We ran PBEsol on FePdCo$_{2}$ (I4/mmm, #139) ((001)-plane biaxial strain: +2.4%) and found that its atomic volume is 12.1 Å³/atom.